## Ga2O3 with an amorphous structure, Ga atom (with a share of the trapped electrons; neighbours O at 1.94, 1.96, 2.00 and 2.28 Å; nearest metal Ga at 2.54 Å; 1.53 Å from the defect) at an O vacancy (charge 0; the missing O was bonded to 3 Ga; nearest metals Ga at 1.5 Å, Ga at 1.7 Å, Ga at 2.0 Å, Ga at 2.8 Å and Ga at 3.1 Å)
r2SCAN ΔSCF results
remark: not checked against measurements; a learned potential made the glass
core-level Ga 2p binding-energy shift (relative to its element's mean in the defect-free film): -0.38 eV

## unpassivated, adsorbate-free p(2x2) Si0.5Ge0.5(100) with buckled surface dimers, reaction PCl3 → PCl2* + Cl*, surface cell area 1.22 nm²
optB88-vdW//r2SCAN+rVV10 results
remark: not checked against measurements; one random arrangement of the alloy
reaction energy (from the separated reactants to the adsorbed products): -2.66 eV

## amorphous Ga-Zn mixed oxide with a molar Ga-to-Zn ratio of 1:2, Zn atom (bonded to 5 O; to 4 O without the defect; 2.51 Å from the defect) at an O vacancy holding two H (charge +2; as one H on metal and a hydroxyl; the missing O was bonded to 1 Ga and 3 Zn; nearest metals Ga at 1.9 Å, Zn at 1.9 Å, Zn at 2.1 Å, Zn at 2.8 Å and Zn at 3.3 Å)
r²SCAN results
remark: not checked against measurements; a learned potential made the glass; without the cell's charged background, about 0.2 eV higher per unit of positive charge; with the core hole its sign may differ
initial-state Zn 1s binding-energy shift (relative to its element's mean in the defect-free film): 0.07 eV
initial-state Zn 1s binding-energy shift (relative to the same atom without the defect): -0.23 eV

## iridium interstitial in amorphous HfSiO4, defect charge 0, ensemble average over cells
PBEsol on r2SCAN geometries results
remark: not checked against measurements; a learned potential made the glass
barrier to migrate 10 Å from its lowest site: 2.25 eV

## reaction Ir(chd)* + O* → Ir* + cyclo[CH(O)CHCH2CH2CHCH]* on Ir(211), chd: 1,3-cyclohexadiene
rev-vdW-DF2 results
remark: this method puts whole depositions too far uphill
reaction energy (each species adsorbed separately): 1.43 eV

## Σ3 (111)[1-10] symmetric tilt grain boundary in fluorite CoSi2
r²SCAN results
remark: may include another fault beside the boundary; a lower structure may exist
radius of the largest interstitial hole, to the nearest nucleus: 2.29 Å

## initially bare β-Si3N4(10-10), after replacing 4.5 N per nm² by 3 Cl each, 1.32 nm² cell
r2SCAN+rVV10 results
remark: a rebuilt layer, which a real surface needn't reach; from a provisional projection
mean ICOHP of the intact back bonds to N before the modification (lifted surface Si bonded to 2 Cl of the added atoms): -8.59 eV
mean ICOHP of the intact back bonds to N after the modification (lifted surface Si bonded to 2 Cl of the added atoms): -7.65 eV

## interstitial H in amorphous In-Ga-Zn oxide (In:Ga:Zn = 2:1:1), 171-atom sample no. 8
HSE06 (relaxed in HSE06) + transition-state theory with r2SCAN prefactors results
remark: a learned potential made the glass; the activation energy is too high, to judge by measurements
log10 of the defect's diffusivity in cm²/s (charge +1, at 100 °C): -23.1
log10 of the defect's diffusivity in cm²/s (charge +1, at 200 °C): -18.6
log10 of the defect's diffusivity in cm²/s (charge +1, at 300 °C): -15.6
log10 of the defect's diffusivity in cm²/s (charge +1, at 400 °C): -13.5

## amorphous HfO2 surface with an OH density of 6.7 nm⁻², inhibitor layer of butanoic acid (bound by nPrCOOH + OH* → C4H7O2* + H2O), surface cell area 1.19 nm²
r2SCAN+rVV10 results
remark: this method missed its lab check on layers' densities and losses; one patch of a glass that a learned potential made
reaction energy per added molecule (from 5 to 5.9 per nm²): 0.42 eV

## the gas-phase dissociative ionization e⁻ + AlMe(OSiH3) → Al(OSiH3) + CH3⁺ + 2 e⁻
CCSD(T)//ωB97X-D3(BJ) results
remark: not checked against measurements
thermochemical threshold energy at 0 K: 11.14 eV

## Si-I, interstitial H atom adjacent to Sn at a substitutional site (H_i–Sn_Si), spin state with total moment 0 μB for defect charge +1 and 1 μB for defect charge 0, metastable form of the defect at charge 0
HSE06 results
remark: one charge is never the lowest (negative U); from an extrapolated curve; such barriers missed their lab check, and real ones can be far lower
classical capture barrier from the configuration-coordinate curves (electron capture at charge +1): 0.01 eV

## TiSi (Pnma), (110) surface, outer planes as cut: Si/Si/Ti/Ti at depths of 0.0/0.3/0.7/1.2 Å, axes: 6.5 × 3.6 × 5.0 Å
RPBE//rev-vdW-DF2 results
remark: not checked against measurements
work function: 4.9 eV

## (101)-oriented α-cristobalite SiO2 with a single-silanol surface concentration of 4.9 × 10¹⁴ cm⁻², Si atom (in Cl2H2NSi; bonded to N and 2 Cl, and to O of the surface) of the adsorbed product of the step O-SiCl3* + NH3 → O-SiCl2(NH2)* + HCl (earlier: SiCl4 binds at O-H and loses Cl as HCl), surface coverage 0.61 nm⁻²
PBEsol ΔSCF on r2SCAN+rVV10 geometries results
remark: its lab check passed, but had no case like this; the product may have lower forms
core-level Si 2p3/2 binding energy (from the vacuum level of the adsorbate-free surface, calibrated to one measured line): 108.76 eV
core-level Si 2p3/2 binding-energy shift (relative to the substrate's own line): 0.36 eV

## reaction AsH2(SiH3)(g) + e⁻ → AsH(SiH3)⁺(g, rearranged) + H⁻(g) + e⁻
B2GP-PLYP-D3(BJ)//ωB97X-D3(BJ) results
remark: not checked against measurements
thermochemical threshold energy at 0 K: 10.52 eV

## clean Mo(110) surface, Mo(CO)6 adsorbed on a full inhibitor layer of C6H6 (bound by C6H6 → C6H5* + ½ H2; 2.6 per nm²), cell footprint 1.54 nm², gas pressure set to 10 Pa
transition-state theory on r2SCAN+rVV10 results
remark: not checked against measurements; it binds more strongly between the inhibitors; with estimated vibrations
log10 of the equilibrium fractional coverage by the intact molecule, ignoring reactions (250 °C): -7.9

## aqueous cleavage of the As-O bond of As(OH)2-OAs(OH)2 (a cluster model of the native oxide of a III-V compound of As) by F⁻, with 3 extra explicit water molecules and 1 M etchant, via an associative route
PBE0-D3(BJ)/SMD//B3LYP-D4 results
remark: this method missed its lab check; the change with temperature is unreliable
log10 of the Eyring rate per bond in s⁻¹ (80 °C, 1 mol/L of etchant): 2.1

## gas-phase dissociation HfCl4(NMe3) → HfCl3(NMe3) + Cl
ωB97M-V//ωB97X-D3(BJ) results
remark: not checked against measurements
bond dissociation energy at 0 K: 5.13 eV

## MoSi2-type Zr2Cu, r²SCAN geometry
PBEsol results
remark: the lattice has imaginary phonons at 295 K in one or more functionals
product ρλ of resistivity and mean free path (constant mean free path, along a): 13.2 ×10⁻¹⁶ Ω m²
product ρλ of resistivity and mean free path (constant mean free path, along c): 19.8 ×10⁻¹⁶ Ω m²
product ρλ of resistivity and mean free path (constant mean free path, from the conductivity's mean over directions): 14.9 ×10⁻¹⁶ Ω m²

## 4H-SiC, substitutional S on the C site (S_C), hexagonal C site, spin moment 0 μB in charge state +2 and 1 μB in charge state +1
DD-r2SCAN results
remark: from an extrapolated curve; such values missed their lab check
relaxation energy (charge +1, from the geometry of charge +2): 0.43 eV
Huang Rhys factor (charge +1, from the geometry of charge +2): 8.2

## Si(NH2)3-NH2 + 2 HF reaction in water (Si–N cleavage, silicon nitride cluster model), associative route in 1 M pre-associated etchant with 3 extra explicit solvent waters
LC-ωPBE-D3(BJ)/SMD//B3LYP-D4 results
remark: this method missed its lab check
Gibbs energy of the product complex relative to the separated reactants (25 °C): -119.7 kJ/mol

## ZnInGaO4 (R3m), interstitial Li atom (Li_i)
r2SCAN with HSE06 band edges + a hydrogenic model with r2SCAN's band mass results
remark: a lower state may be missing; the host's gap may be too narrow
transition level above valence band (+1/0): 3.00 eV
transition level below conduction band (+1/0): 0.03 eV

## gaseous As(SH)2, name: bis(sulfanyl)arsenic
ωB97M-V without VV10//ωB97X-D3(BJ) results
dipole moment: 1.60 D

## GaAs (F-43m), glide on (110) with slip vector 1/2[1-10]
PBEsol on r2SCAN geometries results
remark: not checked against measurements
unstable stacking fault energy (relaxed only along the normal): 1419 mJ/m²

## Gd substituting for Hf paired with an O vacancy at the 180° domain wall on (010) in polar orthorhombic (Pca2₁) HfO2, with tetragonal displacements inverted across the wall and no slip of the polar layers, giving local Pbca order, defect associate of charge +1 occupying (0, 0, 0) and (0.25, -0.25, -0.25) in reduced coordinates of the nonpolar parent, 3-fold oxygen site, 53 Å² of wall per associate, wall motion taking oxygen across the cation plane
HSE06 on r2SCAN+rVV10 geometries results
remark: not checked against measurements; the defect partly reverses its neighbours; the defect changes its form as the wall passes; a layer can be half reversed, so the wall's places are only nominal; the defect's form is only metastable; a lower path may be missing; uncorrected for its images' field, which can attract the wall
barrier for the wall to step through the defect (easier direction): 1.203 eV
barrier for the wall to step through the defect (harder direction): 1.335 eV
highest overall climb for the wall to pass the defect (easier direction): 1.371 eV
highest overall climb for the wall to pass the defect (harder direction): 1.618 eV